Calculations on a two-dimensional (2D) nanosheet of TlGeF2Br in P2_1/m (3 layers) with DFT (LDA) (remark: doubtful: the cell may not be fully relaxed) yield an E_vac − E_CBM of 3.58 eV.
With HSE06+D3, we obtain for a sheet of Te2O3F2 in P-1 (1 layer) an E_vac − E_CBM of 3.28 eV.
With hybrid DFT (HSE06), we obtain for the (100) surface of ZnMgTe2 in Pnma (11.2 Å film) an E_vac − E_CBM of 3.91 eV.
Calculations on the (311) surface of magnesium silicide (Mg2Si) in Fm-3m (11.4 Å film) with DFT (LDA) yield an E_vac − E_CBM of 3.77 eV.
Calculations on the (11-20) surface of CuKTe in P-6m2 (15.4 Å film) with DFT (r2SCAN) yield an E_vac − E_CBM of 2.39 eV.
With hybrid DFT (HSE06), we obtain for the (100) surface of NbAgSe3 in Cmcm (6.9 Å film) an E_vac − E_CBM of 4.94 eV.
Calculations on a sheet of MoSeTe in Pnnm (3 layers) with HSE06+D3 yield an E_vac − E_CBM of 3.80 eV.
Calculations on the (101) surface of Ti5Te4 in I4/m (3.4 Å film) with hybrid DFT (HSE06) yield an E_vac − E_CBM of 4.10 eV.
Calculations on the (100) surface of Pb4STe3 in C2/m (21.8 Å film) with DFT (LDA) yield an E_vac − E_CBM of 4.62 eV.
Calculations on the (110) surface of Zr2Ni2GaSb in I-42d (4.2 Å film) with DFT (r2SCAN) yield an E_vac − E_CBM of 3.77 eV.
Calculations on the (11-20) surface of ScYCSe in P6_3mc (5.4 Å film) with hybrid DFT (HSE06) (remark: doubtful: this k-mesh is coarse for a metal) yield an E_vac − E_CBM of 3.01 eV.
Calculations on the (110) surface of CoKRb2H6 in Fm-3m (11.7 Å film) with r²SCAN+rVV10 yield an E_vac − E_CBM of 1.28 eV.
Calculations on a sheet of NbOBr2 in C2 (1 layer) with DFT (LDA) yield an E_vac − E_CBM of 4.80 eV.
Calculations on the (010) surface of Sr2GeO4 in Fddd (13.0 Å film) with optB86b-vdW yield an E_vac − E_CBM of 2.85 eV.
Calculations on the (010) surface of SnPb4SSe4 in C2/m (8.5 Å film) with vdW-DF3-opt1 yield an E_vac − E_CBM of 3.76 eV.
Calculations on a neutral vacant selenium site (3-fold site) in a sheet of Bi2SSe2 (35-atom cell) with HISS (remark: doubtful) yield an E_vac − E_CBM of 5.14 eV.
Calculations on a sheet of Te2As2Se with HISS yield an E_vac − E_CBM of 3.96 eV.
Calculations on the (11-20) surface of InKSbH in R3m (9.1 Å film) with HISS yield an E_vac − E_CBM of 2.63 eV.
With DFT (PBEsol), we obtain for the (100) surface of InCdCsP2 in C2/m (20.5 Å film) an E_vac − E_CBM of 2.99 eV.
With DFT (LDA), we obtain for the (100) surface of ZnHgCdS3 in P2_1 (18.1 Å film) an E_vac − E_CBM of 4.86 eV.
Calculations on the (100) surface of InBa2O3F in P4/nmm (8.3 Å film) with sX-LDA yield an E_vac − E_CBM of 2.54 eV.
With DFT (PBEsol), we obtain for the (110) surface of SnInI3 in C2/m (4.3 Å film) an E_vac − E_CBM of 3.36 eV.
With optB88-vdW, we obtain for a two-dimensional (2D) nanosheet of antimony telluride (Sb2Te3) in P-3m1 (1 layer) an E_vac − E_CBM of 4.54 eV.
With DFT (LDA), we obtain for a two-dimensional (2D) nanosheet of Sn2SSe in Pmc2_1 (3 layers) (remark: doubtful) an E_vac − E_CBM of 3.99 eV.
Calculations on the (100) surface of Ga2InAsSb2 in Imm2 (8.6 Å film) with PBEsol+D3(BJ) yield an E_vac − E_CBM of 3.94 eV.
With r²SCAN+D3(BJ), we obtain for the (010) surface of YNbO4 in P2/c (5.4 Å film) an E_vac − E_CBM of 2.86 eV.
With HSEsol+SOC, we obtain for a two-dimensional (2D) nanosheet of Sr2TeBr2 in R-3m (1 layer) an E_vac − E_CBM of 2.73 eV.
Calculations on the (10-10) surface of SnCdRb2Cl6 in R-3 (6.6 Å film) with r²SCAN+rVV10 yield an E_vac − E_CBM of 2.85 eV.
Calculations on the (11-20) surface of ilmenite-type zinc metasilicate in R-3 (4.8 Å film) with HISS yield an E_vac − E_CBM of 3.08 eV.
Calculations on a sheet of Hf3ZrSeTe7 with DFT (r2SCAN) yield an E_vac − E_CBM of 4.82 eV.
Calculations on the (101) surface of ZnAl2Se4 in I-42m (9.7 Å film) with hybrid DFT (HSE06) yield an E_vac − E_CBM of 3.65 eV.
Calculations on a (110) slab of MgCaSrP2 (about 8 Å thick (on the ordered crystal's own axes)) with DFT (PBEsol) yield an E_vac − E_CBM of 2.16 eV.